Compound, Symmetry, System, Functional, Remark, Result
"methylated amorphous SiO2 (a model of SiOCH), with 2.8 Si-CH3 and 1.4 OH per nm²", -, "reaction O-[C3H9Si]* + SiH2I2 → O-SiH2I* + [C3H9Si]I at a full inhibitor layer of (dimethylamino)trimethylsilane (bound by SiMe3(NMe2) + H* → SiC3H9* + C2H7N; 0.7 per nm²), 1.45 nm² cell, gas at 10 Pa", transition-state theory on ωB97M-V//r²SCAN+rVV10, not checked against measurements; one patch of a glass that a learned potential made; the slab may have a lower form; with estimated vibrations, "log10 of the site-normalised net rate (s⁻¹) at 250 °C, parallel reactions not considered -18.4; log10 of the site-normalised net rate (s⁻¹) at 400 °C, parallel reactions not considered -14.5; log10 of the site-normalised net rate (s⁻¹) at 550 °C, parallel reactions not considered -12.0"
Σ97 (978)[11-2] symmetric tilt grain boundary in bcc W, -, -, PBEsol, the same calculation in r2SCAN missed its lab check, GB energy 2.620 J/m²
clean hexagonal La₂O₃(0001) surface, -, "reaction La(HCOO)2* + HCOOH(g) → La(HCOO)3* + H* (on O) at a top La atom (originally bonded to 6 O), lateral cell area of 1.20 nm²", ωB97M-V//r²SCAN+rVV10, not checked against measurements, ligand-uptake reaction energy -2.21 eV
bare TiN(100), -, "reaction MoF6 → MoF5* + F* (dissociative adsorption), 1.16 nm² cell", transition-state theory on r²SCAN+rVV10, this method missed its lab check on barriers; a higher saddle may lie on the way; a structure isn't fully relaxed; its electronic state is in doubt; the path was followed in a higher electronic state, "log10[k(100 °C)/s⁻¹], starting from the adsorbed state 2.3; log10[k(200 °C)/s⁻¹], starting from the adsorbed state 4.4; log10[k(300 °C)/s⁻¹], starting from the adsorbed state 5.7; log10[k(400 °C)/s⁻¹], starting from the adsorbed state 6.6"
gas-phase reaction Hf(CH3O)(MeCp)2(CH3) + cyclo[NHSiH2NHSiH2] → Hf(cyclo[NSiH2NHSiH2])(CH3O)(MeCp)2 + CH4, -, second reactant: a molecular model of a silazane ring of two Si; surface modeled: silicon nitride, PBE0-D3(BJ)//ωB97X-D3(BJ), not checked against measurements; a structure keeps a stray imaginary mode, enthalpy of reaction at 298 K -126.8 kJ mol⁻¹
Ir(acac)3 → Ir(acac)2 + acac (reactant and products adsorbed on Ir(211)), -, acac: acetylacetonate, harmonic transition-state theory on optB88-vdW//rev-vdW-DF2, the same calculation in rev-vdW-DF2 missed its lab check on barriers; DFT didn't follow the whole path, "200 °C forward rate constant, log10(k/s⁻¹) 1.3; 300 °C forward rate constant, log10(k/s⁻¹) 3.4; 400 °C forward rate constant, log10(k/s⁻¹) 4.9; log10 kb (s⁻¹ per site, unit coverages) at 300 °C -24.4; log10 of the reactive uptake coefficient per gas-surface collision at T = 300 °C 0.0"
the aqueous reaction H2O + Si(OH)3(SiH2OH) → SiH2(OH)2 + SiH(OH)3, -, "undissociated molecules at 1 mol/L in pure water, no explicit solvent", PBE0-D3(BJ)/SMD//B3LYP-D4, checked against only a few measurements, G(products) − G(reactants) at 25 °C -114.6 kJ mol⁻¹
amorphous indium gallium zinc oxide with an atomic ratio of In:Ga:Zn = 5:1:6, -, "Zn atom (bonded to 4 O; to 5 O without the defect; 3.67 Å from the defect) at an O vacancy (charge 0; the missing O was bonded to 1 In, 1 Ga and 2 Zn; nearest metals Ga at 1.5 Å, In at 2.0 Å, Zn at 2.1 Å, Zn at 2.8 Å and Zn at 2.9 Å)", LAK on r²SCAN geometries, such values missed their lab check; a learned potential made the glass, QCC C_Q for Zn-67 18.7 MHz
gas-phase dissociative electron attachment e⁻ + MoCl(PMe3)2 → Mo(PMe3)2⁻ + Cl, -, -, r²SCAN-D4//ωB97X-D3(BJ), not checked against measurements; a ground state's spin is unsure, thermodynamic energy threshold E_thr at 0 K 4.95 eV
baddeleyite-type hafnium oxide, -, "Hg substituting for Hf (Hg_Hf), net magnetization 1 μB (q = -1), 0 μB (q = -2)", r2SCAN, the host also self-traps holes; such energies were too low in their lab check, vertical emission energy for radiative hole capture at charge state -2 0.29 eV; vertical photoionisation energy for hole release from charge state -1 1.74 eV
ruthenium (Ru), "P6₃/mmc, no. 194", "free-standing (101̄0) nanofilm (thickness 0.23 nm), 2-atomic-layer slab, Ru termination on both sides, each cut 0.78 Å above the adjacent layer, 300 K, current ∥ [12̄10]", r2SCAN, "not checked against measurements; the relaxation wasn't fully converged; magnetic here, unlike the bulk, perhaps spuriously", ballistic conductance per unit width 6.09 G₀/nm; area-specific ballistic conductance G_bal/A 2.01 ×10¹⁵ S/m²; ballistic conductance per unit area relative to bulk 1.38; CRTA conductivity divided by the bulk value at identical τ 1.36; majority-spin fraction of the ballistic conductance 40 %
the reaction CH3CHCHC* → CH2CHCHC* + H* on Al/Rh-terminated RhAl(110), -, -, optB88-vdW//rev-vdW-DF2, not checked against measurements, reaction energy with each species adsorbed separately 0.16 eV
an S vacancy near the interface of amorphous HfO2 on monolayer MoS2, -, "1.5 Å into the monolayer MoS2 from interface 2, at a site bonded to 3 Mo, Fermi level at the VBM of monolayer MoS2, against orthorhombic S8", HISS, one site in one model; not checked against measurements, ΔHf (q = +1) 2.95 eV; ΔHf (q = 0) 3.15 eV; ΔHf (q = -2) 6.26 eV
gaseous BCl2(NEtMe), -, name: dichloro(ethylmethylamino)borane, ωB97M-V//ωB97X-D3(BJ), not checked against measurements; the ion is at best metastable, anion vertical electron detachment energy (VEDE) 0.57 eV
Cu(111) (clean surface), -, "inhibitor layer of diethyl sulfide (bound by Et2S → C4H9S* + ½ H2), lateral cell area: 1.48 nm²", RPBE//r²SCAN+rVV10, r2SCAN+rVV10 missed its lab check on layers' densities and losses; the full layer is unfavourable at 200 °C and 100 Pa, maximum coverage before sites run out or added molecules gain over 0.5 eV less than the first 2.7 molecules per nm²
clean (0001) face of Al₂O₃ in the alpha phase, -, "surface O atom (bonded to 2 Al, and to C of the adsorbate; 0.2 Å above the adsorbate-free surface's top heavy atom) beside intact adsorbed CF3COOH, surface concentration Γ = 0.73 nm⁻²", r²SCAN+rVV10, "at best metastable, as a reacted form is lower; a bond of the surface opens", d_min(O–Al) 1.87 angstrom; max. O-Al bond distance 1.90 angstrom; length of the O-C bond to the adsorbed species 1.53 angstrom
gas-phase reaction ZnH(NEtMe) → Zn + HNEtMe, -, -, transition-state theory on CCSD(T)//PBE0-D3(BJ), not checked against measurements, "log10 of the first-order rate coefficient at the high-pressure limit, in s⁻¹, at 200 °C -12.7; log10 of the first-order rate coefficient at the high-pressure limit, in s⁻¹, at 300 °C -8.1; log10 of the first-order rate coefficient at the high-pressure limit, in s⁻¹, at 400 °C -4.9"
monoclinic HfO₂(001) sandwiched between Ti₃AlC(001) electrodes, -, O atom (bonded to 3 Hf at 2.06 to 2.22 Å; 3.0 Å from the defect's centre; 3.2 Å into the monoclinic HfO2(001) from the electrode's outer plane) at interstitial O (2.1 Å into the monoclinic HfO2(001) from the electrode's outer plane) in a stack, r²SCAN ΔSCF, atoms' shifts narrowly missed their lab check; one small model of the interface; includes a wider rearrangement of the stack; the stack's own moments are left out; the oxide's binding energies are probably too high, "binding energy of the oxygen 1s core level from the Fermi energy, calibrated using one experimental line 531.31 eV"
Pt(111) (clean surface), -, "MoO2Cl2 adsorbed, at a gas pressure of 10 Pa, in a 1.07 nm² simulation cell", transition-state theory on r²SCAN+rVV10, its electronic state is in doubt; the adsorbed molecule has a nearly broken bond, "log₁₀ of the equilibrium fractional surface coverage of the undissociated molecule at 250 °C, reactions excluded 0.0"
InGaZnO₄ with an amorphous structure, -, "Zn atom (bonded to 4 O; 3.55 Å from the defect) at interstitial H (charge +1; as a hydroxyl; nearest metals Zn at 2.4 Å, Zn at 2.5 Å, Zn at 2.6 Å, In at 2.7 Å and Zn at 2.9 Å)", r2SCAN, "not checked against measurements; a learned potential made the glass; includes a lasting rearrangement of the glass; without the cell's charged background, about 0.2 eV higher per unit of positive charge; with the core hole its sign may differ", initial-state contribution to the Zn 1s binding energy shift from the average over Zn atoms in the defect-free film -0.20 eV; defect-induced initial-state shift in the Zn 1s binding energy of the same atom -0.01 eV
the gas-phase ion-pair formation e⁻ + BH(OH2) → BH⁻ + H2O⁺ + e⁻, -, -, CCSD(T)//ωB97X-D3(BJ), not checked against measurements; a structure keeps a stray imaginary mode; the neutral has a lower form, thermodynamic energy threshold E_thr at 0 K 12.65 eV
gas-phase reaction Y(tBu)Cl2 → YCl2 + tBu, -, -, CCSD(T)//PBE0-D3(BJ), not checked against measurements, enthalpy of bond dissociation at 298 K 250.7 kJ mol⁻¹
clean 2×1-reconstructed Ge(001) surface, -, "band of the Si-H stretch of SiH3 bonded to Si (the higher in wavenumber of 2 such; one mode per cell) at the reacting site after the step Si2H6(g) → Si2H5* + H* (at neighbouring atoms of two dimers in one row (bare Ge and bare Ge)), lateral cell size 2.6 nm²", PBEsol, the product may have lower forms, mean length of the bonds involved in the stretch 1.502 angstrom
asymmetric 81° grain boundary (5 -2 2)/(-9 5 -6) in L10 TiAl, -, -, PBEsol, not checked against measurements; sensitive to the k-points, GB energy 1.05 J/m²